Computed values

- amorphous SiO2 with 4.1 OH per nm², carrying the product of O-H* + Ru(EtCp)(dmpd) → O-Ru(EtCp)* + Hdmpd, H2 adsorbed, in-plane cell area 1.45 nm²: transition-state theory on HSE06-D3(BJ)//r2SCAN+rVV10 (remark: not checked against measurements; one patch of a glass that a learned potential made; the precursor's own reaction is doubtful; the slab has a lower form) Arrhenius desorption activation energy of the intact molecule at 250 °C 0.30 eV, decadic logarithm of the molecular desorption rate constant in s⁻¹ at 150 °C 11.7, decadic logarithm of the molecular desorption rate constant in s⁻¹ at 250 °C 12.4, decadic logarithm of the molecular desorption rate constant in s⁻¹ at 350 °C 12.8, decadic logarithm of the molecular desorption rate constant in s⁻¹ at 450 °C 13.2
- a-HfO$_{2}$ slab with 6.7 surface OH per nm², tetrakis(tert-butoxo)hafnium adsorbed on a full inhibitor layer of trimethoxy(propyl)silane (bound by Si(nPr)(OMe)3 + H* → SiC5H13O2* + CH4O; 2.5 per nm²), less one molecule per cell,, in-plane cell area 1.19 nm²: transition-state theory on rev-vdW-DF2//r2SCAN+rVV10 (remark: not checked against measurements; crowded by its periodic images; one patch of a glass that a learned potential made; with estimated vibrations) Arrhenius desorption activation energy of the intact molecule at 250 °C 0.91 eV, decadic logarithm of the molecular desorption rate constant in s⁻¹ at 150 °C 10.0, decadic logarithm of the molecular desorption rate constant in s⁻¹ at 250 °C 12.1
- bare Ru(0001), (cyclopentadienyl)tris(dimethylamido)hafnium adsorbed on a full inhibitor layer of butylphosphonic acid (bound by BuPO3H2 → PC4H10O3* + ½ H2; 5.7 per nm²), 1.57 nm² cell: transition-state theory on optB88-vdW//r2SCAN+rVV10 (remark: not checked against measurements; the reference layer relaxed to a lower form; with estimated vibrations) Arrhenius desorption activation energy of the intact molecule at 250 °C 0.87 eV, decadic logarithm of the molecular desorption rate constant in s⁻¹ at 150 °C 8.7, decadic logarithm of the molecular desorption rate constant in s⁻¹ at 250 °C 10.7, decadic logarithm of the molecular desorption rate constant in s⁻¹ at 350 °C 12.1
- clean copper (111) surface, TaCl5 adsorbed, in-plane cell area 0.88 nm²: transition-state theory on optB88-vdW//r2SCAN+rVV10 (remark: not checked against measurements) Arrhenius desorption activation energy of the intact molecule at 250 °C 0.89 eV, decadic logarithm of the molecular desorption rate constant in s⁻¹ at 150 °C 6.0, decadic logarithm of the molecular desorption rate constant in s⁻¹ at 250 °C 8.0, decadic logarithm of the molecular desorption rate constant in s⁻¹ at 350 °C 9.4, decadic logarithm of the molecular desorption rate constant in s⁻¹ at 450 °C 10.3